Simulation summary

Task: estimate the r²SCAN on r²SCAN+rVV10 geometries result for intact adsorbed N2H4 on amorphous HfO₂ with a surface fluorine density of 6.7 nm⁻² (coverage 0.84 per nm²) (remark: one small patch, and a learned potential made the glass; the surface is metastable, as it has a lower form; a bond of the surface opens).
Answer: E_vac(with adsorbate) − E_vac(without adsorbate) -0.88 eV